Compound	Symmetry	Theory	Result
V2SnC MAX phase	P63/mmc	PBE	density 7.05 g/cm³; energy above competing phases 21 meV/atom; cohesive energy 5.80 eV/atom; states at Fermi level 0.72 per eV per atom
Fe2F5	C2/c	r2SCAN+U+rVV10	formation energy -2.56 eV/atom